| formula | symmetry | functional | remark | formation energy from the elements [eV per atom] |
|---|---|---|---|---|
| RbCdIrI4Cl2 | C2, no. 5 | BEEF-vdW | - | -0.9 |
| MgAgBi | P4/nmm, no. 129 | DFT-HSE06 | - | -0.2 |
| KTlCu2Cl4 | I222, no. 23 | DFT-HSE06 | doubtful | -1.1 |
| AlInGa2N2As2 | Pm, no. 6 | PET-OMat-S (machine-learned potential) | - | -0.3 |
| Cd3HgZn2Te6 | P3m1, no. 156 | r2SCAN+D3(BJ) | - | -0.4 |
| Cu2InAlS4 | I-42m | PET-OMAD-S (machine-learned potential) | - | -0.7 |
| CrRh3 | Pm-3m, no. 221 | DFT-PBEsol | - | -0.1 |
| CaCrF6 | R-3, no. 148 | vdW-DF-C09 | doubtful: it includes the strain energy of another functional's geometry | -3.1 |
| InAlPSb | P222_1, no. 17 | revTPSS | - | -0.1 |
| HfTi2Li3 | P4/mmm, no. 123 | DFT-PBEsol | - | 0.5 |
| Ge8S3Se4Te | R3m, no. 160 | DFT (LDA) | doubtful: it includes the strain energy of another functional's geometry | -0.2 |
| Mg2GaSn | I4/mmm, no. 139 | DFT (LDA) | - | -0.2 |